Relaxed structures from a DFT study of interstitial Hf at the Lomer edge dislocation in Si (Fd-3m)

They can include metastable forms and reference structures, such as a clean host or a free molecule. Learned potentials proposed many of the starting structures, and made any amorphous part.

The defect in the dipole's cell (HfSi560, charge +1, net moment 1 μB), relaxed in r2SCAN:
561
Lattice="19.118 -19.3038 -1.9265 19.1181 19.3038 1.9234 0 0 15.3992" pbc="T T T"
Si 19.221 -17.243 -0.006
Si 21.232 -15.86 -0.004
Si 17.433 -15.81 -0.015
Si 15.89 -11.682 -0.003
Si 19.632 -11.732 -0.006
Si 23.468 -11.729 -0.006
Si 12.122 -11.562 -0.003
Si 25.444 -10.365 -0.006
Si 14.045 -10.298 -0.003
Si 17.78 -10.321 -0.003
Si 21.551 -10.34 -0.006
Si 8.272 -6.478 -0.002
Si 12.109 -6.476 -0.002
Si 15.816 -6.313 -0.003
Si 19.518 -6.195 -0.003
Si 23.385 -6.163 -0.002
Si 27.344 -6.026 0.002
Si 31.271 -6.024 0.001
Si 10.19 -5.24 -0.002
Si 6.49 -5.027 -0.001
Si 13.89 -5.026 -0.002
Si 17.566 -4.816 -0.003
Si 21.381 -4.807 -0.002
Si 25.277 -4.737 -0.001
Si 33.34 -4.739 -0.001
Si 29.311 -4.559 0.007
Si 9.001 -1.245 -0.002
Si 11.381 -1.245 -0.001
Si 5.419 -0.765 -0.001
Si 14.965 -0.763 -0.002
Si 1.555 -0.709 -0.001
Si 18.832 -0.709 -0.002
Si 22.701 -0.67 -0.004
Si 35.925 -0.667 -0.006
Si 26.641 -0.556 -0.003
Si 31.99 -0.552 0.001
Si 18.878 -18.583 1.921
Si 17.601 -14.465 1.917
Si 21.405 -14.49 1.921
Si 19.548 -13.092 1.92
Si 23.402 -13.129 1.921
Si 15.831 -12.993 1.923
Si 10.191 -9.018 1.923
Si 14.043 -9.014 1.922
Si 17.773 -8.986 1.922
Si 21.541 -8.954 1.919
Si 25.436 -8.934 1.918
Si 29.304 -8.911 1.925
Si 8.26 -7.753 1.923
Si 12.12 -7.751 1.923
Si 15.885 -7.626 1.922
Si 19.615 -7.564 1.921
Si 23.455 -7.57 1.918
Si 27.355 -7.482 1.92
Si 10.19 -3.995 1.923
Si 6.585 -3.727 1.923
Si 13.797 -3.725 1.923
Si 17.373 -3.46 1.922
Si 21.194 -3.437 1.922
Si 25.139 -3.341 1.924
Si 33.482 -3.339 1.923
Si 29.302 -3.097 1.942
Si 8.503 -2.478 1.923
Si 11.878 -2.479 1.923
Si 4.993 -2.098 1.924
Si 15.389 -2.096 1.923
Si 19.179 -2.052 1.922
Si 23.033 -2.02 1.921
Si 35.587 -2.016 1.92
Si 27.042 -1.899 1.925
Si 31.591 -1.889 1.94
Si 7.945 1.899 1.923
Si 12.441 1.9 1.923
Si 3.953 2.026 1.923
Si 16.436 2.026 1.922
Si 20.29 2.056 1.921
Si 24.078 2.097 1.917
Si 34.583 2.138 1.887
Si 27.644 2.435 1.924
Si 31.011 2.473 1.869
Si 10.193 3.119 1.923
Si 6.053 3.35 1.923
Si 14.333 3.35 1.923
Si 18.276 3.442 1.923
Si 22.099 3.465 1.92
Si 25.709 3.686 1.936
Si 32.942 3.715 1.922
Si 29.31 3.974 1.937
Si 8.257 7.494 1.924
Si 12.126 7.496 1.924
Si 16.029 7.579 1.925
Si 19.874 7.563 1.922
Si 23.612 7.614 1.921
Si 27.379 7.738 1.92
Si 10.191 8.942 1.925
Si 14.05 8.949 1.927
Si 17.952 8.958 1.922
Si 21.723 8.978 1.921
Si 25.455 9.001 1.922
Si 29.309 9.006 1.921
Si 23.683 12.987 1.922
Si 16.116 13.139 1.925
Si 19.982 13.105 1.923
Si 18.12 14.497 1.924
Si 21.933 14.484 1.923
Si 19.224 -17.243 3.848
Si 21.234 -15.859 3.847
Si 17.438 -15.807 3.848
Si 15.891 -11.681 3.848
Si 19.633 -11.731 3.848
Si 23.469 -11.728 3.847
Si 12.124 -11.559 3.848
Si 25.444 -10.363 3.847
Si 14.047 -10.296 3.848
Si 17.781 -10.32 3.848
Si 21.552 -10.339 3.847
Si 8.272 -6.478 3.849
Si 12.107 -6.476 3.848
Si 15.812 -6.315 3.847
Si 19.508 -6.198 3.845
Si 23.366 -6.173 3.842
Si 27.319 -6.038 3.839
Si 10.189 -5.24 3.848
Si 6.491 -5.027 3.849
Si 13.888 -5.025 3.848
Si 17.559 -4.816 3.847
Si 21.366 -4.808 3.846
Si 33.343 -4.751 3.835
Si 25.249 -4.747 3.842
Si 9.001 -1.246 3.848
Si 11.381 -1.245 3.848
Si 5.424 -0.765 3.848
Si 14.96 -0.763 3.847
Si 1.565 -0.706 3.847
Si 18.821 -0.708 3.846
Si 22.679 -0.671 3.845
Si 35.943 -0.663 3.84
Si 32.163 -0.488 3.809
Si 7.553 0.549 3.848
Si 12.83 0.549 3.848
Si 3.622 0.674 3.848
Si 16.764 0.673 3.847
Si 20.629 0.714 3.846
Si 24.478 0.777 3.844
Si 34.203 0.855 3.822
Si 30.562 1.254 3.827
Si 10.192 4.581 3.849
Si 6.175 4.748 3.848
Si 14.21 4.748 3.849
Si 18.1 4.812 3.848
Si 21.915 4.817 3.846
Si 25.608 5.013 3.843
Si 33.018 5.024 3.843
Si 29.313 5.237 3.849
Si 8.233 6.046 3.848
Si 12.151 6.047 3.849
Si 16.101 6.176 3.849
Si 19.966 6.198 3.848
Si 23.676 6.301 3.845
Si 27.387 6.465 3.847
Si 31.234 6.47 3.847
Si 17.957 10.346 3.848
Si 21.726 10.313 3.847
Si 25.457 10.286 3.847
Si 16.041 11.734 3.847
Si 19.883 11.737 3.847
Si 23.614 11.674 3.847
Si 22.127 15.841 3.848
Si 18.307 15.868 3.848
Si 20.322 17.253 3.847
Si 31.241 -6.001 3.865
Si 29.242 -4.548 3.869
Si 26.586 -0.568 3.852
Si 28.105 1.192 3.884
Si 14.048 10.387 3.854
Si 12.119 11.847 3.861
Si 18.878 -18.583 5.775
Si 17.601 -14.465 5.779
Si 21.405 -14.49 5.774
Si 19.547 -13.092 5.775
Si 23.401 -13.129 5.773
Si 15.831 -12.993 5.774
Si 10.19 -9.018 5.774
Si 14.043 -9.013 5.774
Si 17.774 -8.985 5.773
Si 21.542 -8.952 5.773
Si 25.439 -8.929 5.772
Si 29.302 -8.913 5.772
Si 8.259 -7.752 5.774
Si 12.12 -7.75 5.774
Si 15.885 -7.625 5.774
Si 19.615 -7.562 5.773
Si 23.456 -7.566 5.772
Si 27.359 -7.475 5.772
Si 10.191 -3.996 5.774
Si 6.592 -3.728 5.774
Si 13.791 -3.726 5.774
Si 17.353 -3.463 5.773
Si 21.142 -3.445 5.773
Si 24.996 -3.374 5.772
Si 33.654 -3.404 5.772
Si 29.045 -3.064 5.772
Si 8.507 -2.479 5.774
Si 11.875 -2.478 5.774
Si 5.006 -2.098 5.774
Si 15.377 -2.095 5.773
Si 19.151 -2.051 5.773
Si 22.96 -2.026 5.773
Si 35.662 -2.019 5.772
Si 26.847 -1.945 5.772
Si 32.025 -1.773 5.773
Hf 29.821 -0.507 5.774
Si 7.945 1.899 5.774
Si 12.44 1.9 5.774
Si 3.953 2.026 5.774
Si 16.434 2.026 5.773
Si 20.287 2.056 5.773
Si 24.073 2.103 5.773
Si 34.586 2.146 5.771
Si 27.611 2.475 5.772
Si 31.01 2.5 5.773
Si 10.192 3.119 5.774
Si 14.332 3.349 5.774
Si 6.053 3.35 5.774
Si 18.274 3.442 5.773
Si 22.094 3.466 5.773
Si 25.677 3.721 5.772
Si 32.952 3.728 5.772
Si 29.297 3.99 5.772
Si 8.255 7.493 5.774
Si 12.125 7.495 5.774
Si 16.03 7.578 5.774
Si 19.874 7.563 5.773
Si 23.614 7.613 5.773
Si 27.379 7.739 5.772
Si 10.189 8.94 5.774
Si 14.051 8.947 5.775
Si 17.952 8.959 5.774
Si 21.724 8.977 5.773
Si 25.455 9.002 5.773
Si 29.309 9.006 5.772
Si 23.685 12.987 5.772
Si 16.122 13.133 5.77
Si 19.985 13.104 5.772
Si 18.126 14.499 5.773
Si 21.937 14.485 5.773
Si 19.222 -17.242 7.702
Si 21.233 -15.859 7.699
Si 17.434 -15.809 7.712
Si 15.891 -11.681 7.7
Si 19.632 -11.731 7.701
Si 23.469 -11.727 7.698
Si 12.122 -11.561 7.7
Si 25.445 -10.362 7.698
Si 14.045 -10.297 7.699
Si 17.78 -10.32 7.699
Si 21.552 -10.339 7.699
Si 8.272 -6.479 7.7
Si 12.107 -6.477 7.699
Si 15.812 -6.315 7.7
Si 19.508 -6.199 7.7
Si 23.366 -6.172 7.702
Si 27.319 -6.038 7.705
Si 31.241 -6.001 7.679
Si 10.189 -5.241 7.699
Si 6.491 -5.028 7.7
Si 13.887 -5.026 7.699
Si 17.559 -4.816 7.698
Si 21.366 -4.808 7.699
Si 33.343 -4.751 7.71
Si 25.249 -4.747 7.702
Si 29.242 -4.548 7.675
Si 9.001 -1.246 7.699
Si 11.381 -1.245 7.7
Si 5.424 -0.764 7.7
Si 14.96 -0.762 7.699
Si 1.566 -0.705 7.702
Si 18.822 -0.708 7.7
Si 22.68 -0.671 7.701
Si 35.943 -0.662 7.703
Si 26.586 -0.568 7.693
Si 32.164 -0.487 7.736
Si 7.553 0.549 7.699
Si 12.83 0.549 7.699
Si 3.622 0.674 7.701
Si 16.765 0.673 7.699
Si 20.629 0.714 7.699
Si 24.478 0.777 7.702
Si 34.204 0.856 7.722
Si 28.104 1.192 7.661
Si 30.563 1.255 7.718
Si 10.192 4.581 7.699
Si 6.175 4.748 7.699
Si 14.21 4.747 7.699
Si 18.1 4.812 7.699
Si 21.916 4.817 7.7
Si 25.608 5.013 7.701
Si 33.018 5.024 7.701
Si 29.313 5.237 7.696
Si 8.233 6.046 7.699
Si 12.151 6.046 7.699
Si 16.101 6.175 7.699
Si 19.966 6.198 7.699
Si 23.677 6.301 7.7
Si 27.387 6.465 7.698
Si 31.234 6.47 7.697
Si 17.955 10.349 7.699
Si 21.726 10.313 7.698
Si 25.457 10.286 7.698
Si 14.05 10.384 7.699
Si 16.037 11.737 7.699
Si 19.882 11.738 7.698
Si 23.614 11.675 7.698
Si 12.12 11.836 7.699
Si 22.149 15.839 7.698
Si 18.364 15.865 7.699
Si 20.356 17.256 7.698
Si 18.866 -18.589 9.624
Si 17.601 -14.466 9.635
Si 21.404 -14.49 9.624
Si 19.547 -13.092 9.628
Si 23.402 -13.128 9.623
Si 15.828 -12.996 9.623
Si 10.19 -9.02 9.625
Si 14.041 -9.015 9.625
Si 17.772 -8.987 9.625
Si 21.542 -8.952 9.624
Si 25.437 -8.933 9.627
Si 29.304 -8.91 9.619
Si 8.26 -7.754 9.625
Si 12.119 -7.752 9.624
Si 15.883 -7.627 9.625
Si 19.614 -7.564 9.625
Si 23.456 -7.569 9.626
Si 27.356 -7.481 9.624
Si 10.19 -3.994 9.624
Si 6.585 -3.726 9.624
Si 13.797 -3.724 9.624
Si 17.373 -3.46 9.623
Si 21.194 -3.437 9.623
Si 25.139 -3.341 9.62
Si 33.482 -3.339 9.622
Si 29.302 -3.097 9.602
Si 8.503 -2.478 9.624
Si 11.878 -2.478 9.624
Si 4.993 -2.098 9.624
Si 15.389 -2.096 9.623
Si 19.179 -2.051 9.624
Si 23.033 -2.02 9.624
Si 35.587 -2.016 9.623
Si 27.042 -1.899 9.62
Si 31.591 -1.889 9.604
Si 7.945 1.9 9.624
Si 12.441 1.9 9.624
Si 3.953 2.027 9.626
Si 16.436 2.026 9.624
Si 20.291 2.056 9.625
Si 24.078 2.097 9.629
Si 27.644 2.435 9.62
Si 10.193 3.119 9.624
Si 14.333 3.35 9.624
Si 6.053 3.35 9.624
Si 18.277 3.442 9.624
Si 22.099 3.465 9.627
Si 25.709 3.686 9.609
Si 32.943 3.715 9.621
Si 29.31 3.974 9.608
Si 8.255 7.493 9.624
Si 12.125 7.495 9.623
Si 16.03 7.578 9.624
Si 19.874 7.563 9.624
Si 23.612 7.614 9.624
Si 27.379 7.739 9.624
Si 10.189 8.94 9.623
Si 14.051 8.947 9.623
Si 17.952 8.959 9.624
Si 21.723 8.978 9.623
Si 25.455 9.001 9.623
Si 29.309 9.006 9.622
Si 23.685 12.986 9.624
Si 16.122 13.133 9.628
Si 19.986 13.103 9.625
Si 18.127 14.498 9.624
Si 21.937 14.484 9.623
Si 34.584 2.139 9.656
Si 31.011 2.474 9.676
Si 19.214 -17.246 11.547
Si 21.227 -15.862 11.547
Si 17.407 -15.837 11.547
Si 15.887 -11.684 11.549
Si 19.635 -11.726 11.549
Si 23.469 -11.728 11.549
Si 12.118 -11.57 11.548
Si 14.041 -10.302 11.548
Si 17.777 -10.322 11.549
Si 21.554 -10.336 11.549
Si 8.272 -6.478 11.549
Si 12.109 -6.475 11.548
Si 15.817 -6.313 11.548
Si 19.518 -6.195 11.548
Si 23.385 -6.163 11.546
Si 27.344 -6.026 11.543
Si 31.271 -6.024 11.544
Si 10.19 -5.24 11.549
Si 6.49 -5.027 11.549
Si 13.891 -5.025 11.548
Si 17.566 -4.816 11.548
Si 21.381 -4.806 11.547
Si 25.277 -4.737 11.546
Si 33.34 -4.739 11.546
Si 29.311 -4.559 11.538
Si 9.001 -1.245 11.548
Si 11.381 -1.245 11.549
Si 5.419 -0.765 11.55
Si 14.965 -0.763 11.548
Si 1.555 -0.709 11.55
Si 18.832 -0.709 11.549
Si 22.701 -0.67 11.549
Si 35.925 -0.666 11.549
Si 26.641 -0.556 11.547
Si 31.991 -0.552 11.544
Si 7.55 0.548 11.549
Si 12.833 0.549 11.549
Si 3.615 0.672 11.549
Si 16.77 0.672 11.548
Si 20.64 0.712 11.548
Si 24.511 0.76 11.549
Si 34.123 0.77 11.549
Si 10.193 4.581 11.549
Si 6.175 4.748 11.549
Si 14.21 4.748 11.549
Si 18.102 4.812 11.549
Si 25.616 4.997 11.538
Si 33.016 5.02 11.549
Si 29.312 5.218 11.544
Si 8.233 6.046 11.549
Si 12.151 6.047 11.549
Si 16.102 6.175 11.549
Si 19.967 6.198 11.55
Si 23.685 6.291 11.542
Si 27.39 6.455 11.544
Si 31.229 6.461 11.544
Si 17.957 10.347 11.55
Si 25.458 10.283 11.55
Si 14.048 10.387 11.543
Si 23.615 11.673 11.549
Si 12.119 11.847 11.536
Si 22.127 15.841 11.548
Si 18.307 15.869 11.548
Si 20.322 17.253 11.548
Si 25.445 -10.364 11.55
Si 28.122 1.212 11.556
Si 30.503 1.208 11.569
Si 21.917 4.817 11.551
Si 21.728 10.311 11.55
Si 16.041 11.734 11.551
Si 19.884 11.735 11.55
Si 18.866 -18.59 13.472
Si 17.6 -14.468 13.46
Si 21.403 -14.492 13.47
Si 19.546 -13.094 13.467
Si 23.4 -13.132 13.471
Si 15.828 -12.997 13.474
Si 10.19 -9.019 13.472
Si 14.042 -9.015 13.471
Si 17.775 -8.985 13.472
Si 21.548 -8.947 13.472
Si 25.446 -8.925 13.472
Si 29.309 -8.913 13.472
Si 8.26 -7.753 13.473
Si 12.12 -7.751 13.472
Si 15.885 -7.626 13.472
Si 19.619 -7.562 13.472
Si 23.465 -7.562 13.472
Si 27.372 -7.469 13.472
Si 10.191 -3.994 13.473
Si 6.584 -3.726 13.473
Si 13.798 -3.724 13.473
Si 17.376 -3.46 13.472
Si 21.199 -3.437 13.472
Si 25.147 -3.344 13.472
Si 33.475 -3.345 13.472
Si 29.309 -3.109 13.472
Si 8.503 -2.478 13.473
Si 11.878 -2.478 13.474
Si 4.991 -2.099 13.474
Si 15.391 -2.096 13.473
Si 19.184 -2.052 13.473
Si 23.04 -2.023 13.472
Si 35.581 -2.021 13.471
Si 27.045 -1.904 13.472
Si 31.578 -1.904 13.472
Si 7.944 1.899 13.473
Si 12.442 1.9 13.473
Si 3.948 2.025 13.474
Si 16.438 2.026 13.473
Si 20.293 2.055 13.473
Si 24.089 2.094 13.473
Si 34.54 2.103 13.471
Si 27.62 2.465 13.472
Si 31.01 2.469 13.472
Si 10.193 3.119 13.473
Si 6.051 3.349 13.473
Si 14.334 3.35 13.473
Si 18.278 3.441 13.473
Si 22.105 3.458 13.473
Si 25.697 3.706 13.472
Si 32.932 3.714 13.471
Si 29.312 3.974 13.472
Si 8.257 7.495 13.473
Si 12.126 7.496 13.473
Si 16.03 7.579 13.472
Si 19.874 7.564 13.474
Si 23.621 7.602 13.473
Si 27.381 7.728 13.472
Si 10.191 8.942 13.472
Si 14.051 8.949 13.47
Si 17.953 8.959 13.474
Si 21.73 8.97 13.473
Si 25.459 8.995 13.473
Si 29.307 9.001 13.472
Si 23.683 12.988 13.472
Si 16.116 13.14 13.472
Si 19.981 13.106 13.473
Si 18.119 14.497 13.472
Si 21.933 14.485 13.473
Si 7.55 0.548 15.398
Si 12.833 0.549 15.398
Si 3.615 0.671 15.398
Si 16.77 0.672 15.397
Si 20.64 0.712 15.397
Si 24.511 0.761 15.396
Si 34.123 0.77 15.393
Si 28.122 1.212 15.388
Si 30.503 1.208 15.376
Si 10.193 4.581 15.398
Si 6.175 4.748 15.398
Si 14.21 4.748 15.398
Si 18.1 4.813 15.397
Si 21.917 4.816 15.395
Si 25.616 4.996 15.406
Si 33.015 5.019 15.395
Si 29.311 5.217 15.4
Si 8.234 6.046 15.398
Si 12.152 6.048 15.398
Si 16.1 6.177 15.398
Si 19.968 6.197 15.397
Si 23.685 6.291 15.403
Si 27.39 6.454 15.401
Si 31.228 6.46 15.399
Si 17.955 10.35 15.398
Si 21.726 10.312 15.395
Si 25.457 10.284 15.396
Si 14.054 10.381 15.398
Si 16.038 11.739 15.398
Si 19.882 11.737 15.396
Si 23.614 11.674 15.396
Si 12.127 11.834 15.398
Si 22.125 15.841 15.398
Si 18.303 15.867 15.398
Si 20.319 17.251 15.397
